With r2SCAN, we obtain for ZnSiO3 (Amm2) an E_f of -2.3 eV per atom. As measured, ZnSiO3 (phase not stated) has a formation enthalpy of -294.6 kcal/mol (298 K).
Calculations on tetragonal intermetallic PtMn₈ (I4/mmm, no. 139) with r2SCAN (remark: doubtful: a missing or small moment may come from starting with too little spin, or none) yield an E_f of 0.5 eV per atom.